DFT results

TaMoRu3Ir3 (space group P-6m2) / r²SCAN / resistivity ρ at 300 K 17.5 μΩ·cm
CaAgIn5 (space group P4/mmm) / r²SCAN / resistivity ρ at 300 K 18.5 μΩ·cm
Ti6PdSb2 (space group P-62m) / r²SCAN / resistivity ρ at 300 K 66.6 μΩ·cm
BaNi2Cu3 (space group P6/mmm) / r²SCAN / resistivity ρ at 300 K 17.5 μΩ·cm
GaAl2N2P (space group P3m1) / r²SCAN (remark: doubtful) / resistivity ρ at 300 K 35.8 μΩ·cm
Ca2PtAu (space group Amm2) / r²SCAN / resistivity ρ at 300 K 8.2 μΩ·cm
face-centered cubic palladium, +1.6% strain along the [111] axis, no transverse cell relaxation / r²SCAN / resistivity ρ at 300 K 10.1 μΩ·cm; vs expt.: unstrained Pd (Fm-3m): resistivity = 10.7 μΩ cm (293 K)
RhIr2Al4 (space group R-3m), in the unit cell of RhCo2Al4 / PBEsol / resistivity ρ at 300 K 10.1 μΩ·cm
Sc3Zn2Sn (space group P4/mmm) / PBEsol / resistivity ρ at 300 K 34.6 μΩ·cm
NiIr5 (space group P-6m2) / r²SCAN / resistivity ρ at 300 K 14.3 μΩ·cm
HfW (space group P21/m) / r²SCAN / resistivity ρ at 300 K 30.3 μΩ·cm
W5Nb3 (space group P-4m2), on the lattice of W5Mo3 / r²SCAN / resistivity ρ at 300 K 40.9 μΩ·cm
MgCu5 (space group P6/mmm) / PBEsol / resistivity ρ at 300 K 6.3 μΩ·cm
hexagonal palladium silicide / PBEsol / resistivity ρ at 300 K 20.2 μΩ·cm; vs expt.: resistivity = 30 μΩ cm (single crystal, high-purity bulk)
Sc3TiSn2N2 (space group P3m1) / r²SCAN / resistivity ρ at 300 K 20.8 μΩ·cm
YNi6P4 (space group P-6m2) / PBEsol / resistivity ρ at 300 K 29.5 μΩ·cm
trigonal barium disilicide, -2.25% isotropic strain within the (11-20) plane / PBEsol (remark: doubtful: two programs disagree under PBEsol) / resistivity ρ at 300 K 27.7 μΩ·cm
ScZrGa (space group P4/nmm) / PBEsol / resistivity ρ at 300 K 48.1 μΩ·cm
MgCo2B2 (space group I4/mmm) / PBEsol / resistivity ρ at 300 K 11.8 μΩ·cm
Ti3Mo5 (space group Amm2) / PBEsol / resistivity ρ at 300 K 23.6 μΩ·cm
ScCuIn (space group F-43m) / r²SCAN / resistivity ρ at 300 K 45.7 μΩ·cm
Ti4C2SnP (space group P-6m2) / PBEsol / resistivity ρ at 300 K 17.1 μΩ·cm
HfTaW2Si2 (space group Fmm2) / PBEsol / resistivity ρ at 300 K 47.4 μΩ·cm
LaAu3Cu2 (space group P6/mmm) / PBEsol / resistivity ρ at 300 K 24.0 μΩ·cm